Simulation summary

r2SCAN meta-GGA predicts that Ba₄Ag (space group Pm-3m) has a wavelength (dip in reflectance) of 550 nm and a reflectance (dip in reflectance) of 52 %.
r2SCAN meta-GGA gives YScIrAg (space group F-43m) a nearest neighbours (Sc–Ir) of 2.95 Å and a nearest neighbours (Y–Ag) of 2.95 Å.
r2SCAN meta-GGA predicts that La3Fe2Si2N3 (space group I4/mmm) has a formation energy of -1.1 eV per atom.
r²SCAN + SOC gives TaO₂I (space group Cmcm) a valence spin splitting of 0.00 meV, a valence spin splitting coefficient α of 0.00 eV Å, a conduction spin splitting of 0.00 meV and a conduction spin splitting coefficient α of 0.00 eV Å.